Simulation summary

Ge at the coincidence interface of Cu(111) with Ru(0001), most stable site, one solute atom per 0.72 nm², matched at 13:12 surface cells, rotated by 16.1°, Ru strained by -2.7% and -2.7%
functional: r²SCAN
remark: an idealized interface, with no sites tried inside the Ru
shortest Ge-Cu distance from the solute: 2.42 Å
shortest Ge-Ru distance from the solute: 2.51 Å
Bader charge on the Ge solute atom: 0.03 e
atomic volume of the Ge solute (Voronoi): 12.4 Å3